Computed values

- bismuth gallium oxide (BiGaO4) (space group P2/c, no. 13): r2SCAN shear modulus of elasticity 76 GPa, Young's modulus 199 GPa
- Be8WMg7Si16P32 (space group I-4, no. 82): r2SCAN shear modulus of elasticity 52 GPa, Young's modulus 130 GPa
- Mg-Rh-Cu compound Mg3Rh2Cu (space group Cmmm, no. 65): r2SCAN+rVV10 shear modulus of elasticity 62 GPa, Young's modulus 158 GPa
- BaGaBi2 (space group I4/mmm): r2SCAN+rVV10 shear modulus of elasticity 11 GPa, Young's modulus 30 GPa
- calcium aluminum silicide (Ca3Al2Si2) (space group Immm, no. 71): r2SCAN shear modulus of elasticity 39 GPa, Young's modulus 93 GPa
- AgZn2AlSe4 (space group I-42m): r2SCAN+rVV10 shear modulus of elasticity 23 GPa, Young's modulus 63 GPa
- tantalum rhenium silicide (TaReSi) (space group Ima2, no. 46): r2SCAN shear modulus of elasticity 124 GPa, Young's modulus 323 GPa
- Zr2MoO6 (space group P-1): r2SCAN+U shear modulus of elasticity 107 GPa, Young's modulus 279 GPa
- AgSbTe2 (space group R-3m, no. 166): PBEsol shear modulus of elasticity 22 GPa, Young's modulus 58 GPa
- Cd2Sn2BiP3 (space group C2): r2SCAN+rVV10 shear modulus of elasticity 25 GPa, Young's modulus 66 GPa
- Co-Cu-Sn compound Co2CuSn (space group I4/mmm, no. 139): r2SCAN shear modulus of elasticity 62 GPa, Young's modulus 159 GPa
- LiLaN (space group P4/nmm): r2SCAN shear modulus of elasticity 30 GPa, Young's modulus 76 GPa
- zinc indium oxide (ZnIn2O4) (space group P4_122, no. 91): r2SCAN shear modulus of elasticity 50 GPa, Young's modulus 136 GPa
- Cu5O2(AsO4)2 (space group P-1): r2SCAN+U shear modulus of elasticity 40 GPa, Young's modulus 101 GPa
- CaCu2Si2 (space group I4/mmm): r2SCAN shear modulus of elasticity 61 GPa, Young's modulus 153 GPa
- BaW31 (space group Fm-3m): r2SCAN shear modulus of elasticity 147 GPa, Young's modulus 378 GPa
- iron cobalt germanide (Fe5CoGe6) (space group P2/m, no. 10): r2SCAN shear modulus of elasticity 73 GPa, Young's modulus 183 GPa
- calcium iron phosphide (CaFe2P2) (space group I4/mmm, no. 139): r2SCAN+rVV10 shear modulus of elasticity 44 GPa, Young's modulus 107 GPa
- zirconium aluminum oxide (Zr10Al6O) (space group P-31m, no. 162): r2SCAN shear modulus of elasticity 50 GPa, Young's modulus 131 GPa
- S-phase Al2CuMg: r2SCAN shear modulus of elasticity 54 GPa, Young's modulus 135 GPa
- La5GeSe4 (space group I4/m, no. 87): r2SCAN shear modulus of elasticity 38 GPa, Young's modulus 96 GPa
- Ca2RhZn6 (space group P-3m1): r2SCAN shear modulus of elasticity 26 GPa, Young's modulus 68 GPa
- CdHgSbBr (space group Pmma, no. 51): r2SCAN+rVV10 shear modulus of elasticity 8 GPa, Young's modulus 21 GPa
- potassium lutetium oxide (KLuO2) (space group R-3m, no. 166): r2SCAN+rVV10 shear modulus of elasticity 63 GPa, Young's modulus 157 GPa
- yttrium zirconium nitride (YZr5N6) (space group C2/m, no. 12): r2SCAN+rVV10 shear modulus of elasticity 158 GPa, Young's modulus 392 GPa
- Li-Pd-Sn compound LiPd2Sn (space group Fm-3m, no. 225): r2SCAN shear modulus of elasticity 29 GPa, Young's modulus 80 GPa
- TiGeO4 (space group P-421m): r2SCAN+rVV10 shear modulus of elasticity 131 GPa, Young's modulus 335 GPa
- bismuth oxide (BiO2) (space group C2/c, no. 15): r2SCAN+rVV10 shear modulus of elasticity 52 GPa, Young's modulus 132 GPa
- WAl15Sb12As4 (space group R3m): r2SCAN+rVV10 shear modulus of elasticity 30 GPa, Young's modulus 77 GPa
- Mg-Ga-Sn compound Mg5GaSn (space group P4/mmm, no. 123): r2SCAN shear modulus of elasticity 23 GPa, Young's modulus 60 GPa
- vanadium molybdenum oxide (VMo2O6) (space group P4_2/mnm, no. 136): r2SCAN shear modulus of elasticity 125 GPa, Young's modulus 324 GPa
- strontium chromium oxide (Sr4Cr3O9) (space group P3, no. 143): r2SCAN shear modulus of elasticity 66 GPa, Young's modulus 168 GPa